Calculated properties

PET-OMat-S (machine-learned potential) gives BaSrRu2O6 (Imm2) (applied [001]–[100] shear of +4.5%) an energy relative to the unstrained cell of 3.957 meV/atom and a shear stress of 2.563 GPa.
r2SCAN+rVV10 predicts that RuCu9Al2 (P-3m1) (remark: doubtful: it includes the strain energy of another functional's geometry) has a formation energy of 0.0 eV/atom.
PBEsol gives Ca2ZrTiO6 (Fm-3m) a lowest optical phonon at the zone centre (negative if imaginary) of -224.5 cm⁻¹, a mean electronic relative permittivity of 5.364, a long-wavelength refractive index (mean over directions) of 2.316 and a birefringence (extraordinary less ordinary index) of 0.000.
PBEsol+D3(BJ) gives cadmoselite (cadmium selenide) (+3% [0001] uniaxial strain) (remark: without LO-TO splitting) a highest zone-center phonon of 189 cm-1.
PBEsol gives Zn6S5Se (P3m1) a lattice constant a of 3.814 Å, a lattice constant c of 18.73 Å, a density of 4.445 g/cm³, a mean distance to the nearest neighbour of 2.324 Å, a shortest distance from Se to its first shell of neighbours of 2.390 Å and a longest distance from Se to its first shell of neighbours of 2.438 Å.
revPBE predicts that ordered Sn0.25Si0.75C (Amm2) (+4.5% [001] uniaxial strain) has an energy relative to the unstrained cell of 19.38 meV/atom and a uniaxial stress, positive in tension of 11.91 GPa.
PET-OMat-S (machine-learned potential) predicts that GaAlSbBi (P3m1) (biaxial ε∥ = +1.5%, (0001) plane) has a volume of 33 Å³/atom.
PBE gives TiNbV2N4 (P3m1) (-1.5% biaxial strain in the (0001) plane) a density of states within about 0.2 eV of the Fermi level of 0.484 states/eV per atom, an energy relative to the unstrained cell of 8.751 meV/atom and a mean in-plane stress, positive in tension of -8.780 GPa.